* AlGa3N4 [Pmm2, no. 25], C substitutional on N (next to 1 Al and 3 Ga), 1 in 16: r2SCAN+D3(BJ)-ATM total magnetization of the cell 1 μ_B, largest atomic spin magnetic moment 0.410 μ_B
* MgB7 [C2/m], O substituting for B (site 1 of 5), 1 in 56: r²SCAN total magnetization of the cell 1 μ_B, largest atomic spin magnetic moment 0.105 μ_B